First-principles data

We ran RPBE//r2SCAN+rVV10 on the reaction HfCp2Cl2 → C10H9Cl2Hf* + H* (by C-H scission; HfCp2Cl2 = dichlorobis(cyclopentadienyl)hafnium) on Cu(111) (clean surface) (0.88 nm² cell) (remark: not checked against measurements) and found that its reaction energy from the separated reactants to the adsorbed products is 2.19 eV.

When Zn-substituted polar orthorhombic ZrO2 with Zn on 3.12% of cation sites and 1.56% of the O sites vacant to compensate it (stress-free, one quasi-random Zr31ZnO63 cell, uniform polarization reversal with oxygen crossing the cation planes, through Pbcm) is calculated with r2SCAN+rVV10, the transition-state volume per cation is 33.14 Å^3 and the computed energy band gap (at the transition state) is 3.65 eV.

We ran RPBE on rescaled r2SCAN geometries on an unsupported 3.04-nm-thick nanosheet with (110) faces, made of AlNi in Pm-3m (15 atomic layers, with 8.6 N atoms/nm² adsorbed in an ordered layer on the top face) (remark: this method missed its lab check on elements' work functions) and found that its average work function of the top and bottom surfaces is 5.15 eV.

We ran ωB97X-D3(BJ) on the product complex of the gas-phase ligand exchange PtCl2(CO)2 + Zn(C2H5)2 → Pt(C2H5)Cl(CO)2 + Zn(C2H5)Cl (singlet) and found that its distance between the Zn and Cl atoms that become bonded in the reaction is 2.19 angstrom and its Zn-Cl Mayer bond order (bond formed by the reaction) is 0.83.